First-principles data

With HSE06 on r²SCAN geometries, we obtain for an O atom (bonded to 3 Ga; 3.75 Å from the defect) at interstitial H (charge -1; as a hydroxyl; nearest metals Ga at 2.3 Å, Zn at 2.4 Å, Ga at 2.5 Å, Ga at 2.6 Å and Ga at 2.7 Å) in amorphous Ga-Zn mixed oxide with a molar Ga-to-Zn ratio of 5:1 (remark: such values missed their lab check; a learned potential made the glass; metals trap two of the electrons, and in HSE06 such forms are almost never as stable as charge +1; includes a lasting rearrangement of the glass) a ¹⁷O NMR quadrupolar coupling parameter C_Q of 6.75 MHz.
With ωB97M-V/SMD//B3LYP-D4, we obtain for Sn–O bond cleavage in Sn(OH)3-OSn(OH)3 (a cluster model of SnO2) by HF in aqueous solution (4 additional explicit water molecules, 1 M etchant, pathway in which the metal first binds the incoming group) (remark: this method missed its lab check; the metal has fewer neighbors than in many solids, so may react far more easily than its film; the metal may hold too few waters; ωB97M-V's barriers on metals are below measured ones; forms with a further bridge, which can be much lower, were left out) a gas-phase electronic contribution to the activation free energy at 25 °C of 48.2 kJ/mol, a continuum solvation term of the activation Gibbs energy ΔG‡ at 25 °C of 2.4 kJ/mol, a ZPE correction to the activation free energy at 25 °C of 3.9 kJ/mol, a thermal enthalpy term in the activation free energy at 25 °C of -2.2 kJ/mol and a −TΔS contribution to ΔG‡ at 25 °C of 3.9 kJ/mol.
With ωB97M-V//ωB97X-D3(BJ), we obtain for gaseous IrMeF (name: fluoro(methyl)iridium) (remark: a ground state's spin is unsure) a lowest-energy spin multiplicity of 2.
Calculations on HCOOH on clean Mo(110) (molecularly adsorbed at 0.89 per nm²) with vdW-DF2 yield a shortest bond from adsorbate C to surface Mo of 2.25 angstrom.